DFT results

monoclinic barium indium germanide (Ba3In2Ge4) [No. 12], point defect Ga(Ge) (next to 3 In), 1/12 substitution by r²SCAN => density of states N(E) averaged over approximately E_F ± 0.4 eV 0.243 states/eV per atom
monoclinic GeSeSnTe [No. 6] by r2SCAN+rVV10 => cell length a 4.695 Å, cell length b 4.111 Å, c-axis lattice parameter 11.51 Å, D_calc 5.949 g/cm3, average nearest-neighbour interatomic distance 2.703 Å, average distance from Se to the nearest atom 2.576 Å
Co [Fm-3m], (110) surface, 8.6 Å film by PBEsol => calculated E_gap 0.00 eV [measured: bulk Co (A1, Fm-3m): band gap 0 eV (metallic, no gap)]
Mg3Zr4 [P63/m], neutral Zr vacancy (next to 3 Mg and 9 Zr), 28-atom cell by HSE06 => density of states N(E) averaged over approximately E_F ± 0.4 eV 0.686 states/eV per atom